We ran DFT (PBEsol) on K$_2$CdSiS$_3$Te (Cm) (same cell size and shape as Ag$_2$CdSiS$_3$Te) and found that its lowest zone-center optical phonon frequency (negative if imaginary) is -38.23 cm^-1.
We ran r2SCAN meta-GGA on D022 VAl$_3$ (+0.5% (110) biaxial strain) and found that its lowest zone-center optical phonon frequency (negative if imaginary) is 225.3 cm^-1.
We ran PBEsol+D3 on CsRb2BiF6 (R3) and found that its lowest zone-center optical phonon frequency (negative if imaginary) is 64.74 cm^-1.
We ran DFT (PBEsol) on Ge$_5$SiN$_8$ (F$\bar{4}$3m) (-1.5% (111) biaxial strain) and found that its lowest zone-center optical phonon frequency (negative if imaginary) is 145.4 cm^-1, its κ$_l$,avg (300 K) is 55.32 W m-1 K-1, its lattice thermal conductivity perpendicular to the c axis at room temperature is 55.13 W m-1 K-1, its κ$_L$ along the c axis at room temperature is 55.71 W m-1 K-1 and its average κ$_L$ at room temperature (isotopically pure) is 58.88 W m-1 K-1.
We ran DFT (PBEsol) on Y$_4$PdZn (P4/mmm) and found that its lowest zone-center optical phonon frequency (negative if imaginary) is 62.91 cm^-1.
When SnGe$_8$C (R3m) is calculated with PET-OMAD-S (machine-learned potential), the lowest zone-center optical phonon frequency (negative if imaginary) is 29.24 cm^-1.
When NbZn2 (P6/mmm) is calculated with HSE06 hybrid DFT, the lowest zone-center optical phonon frequency (negative if imaginary) is 98.71 cm^-1.
When CdZn$_5$S$_5$Se (P3m1) is calculated with r2SCAN meta-GGA, the lowest zone-center optical phonon frequency (negative if imaginary) is 33.67 cm^-1, the κ$_l$,avg (300 K) is 10.05 W m-1 K-1, the lattice thermal conductivity perpendicular to the c axis at room temperature is 11.56 W m-1 K-1 and the average κ$_L$ at room temperature (isotopically pure) is 10.49 W m-1 K-1.
When ScCu$_2$Al$_3$ (P6/mmm) is calculated with DFT-LDA, the lowest zone-center optical phonon frequency (negative if imaginary) is 46.04 cm^-1.
We ran PET-OMAD-S (machine-learned potential) on Ga2Al2B3As7 (I-4m2) and found that its lowest zone-center optical phonon frequency (negative if imaginary) is 52.93 cm^-1, its κ$_l$,avg (300 K) is 35.26 W m-1 K-1, its lattice thermal conductivity perpendicular to the c axis at room temperature is 43.61 W m-1 K-1 and its average κ$_L$ at room temperature (isotopically pure) is 36.38 W m-1 K-1.
We ran DFT-LDA on chalcopyrite AgGaSe2 (I-42d) and found that its lowest zone-center optical phonon frequency (negative if imaginary) is 10.71 cm^-1.
When LaY3Pd4O10 (Pm) (-2.4% biaxial strain in the (001) plane) is calculated with DFT (PBEsol), the lowest zone-center optical phonon frequency (negative if imaginary) is 95.17 cm^-1, the ⟨ε$_∞$⟩ is 7.362 and the n$_∞$ (orientational average) is 2.713.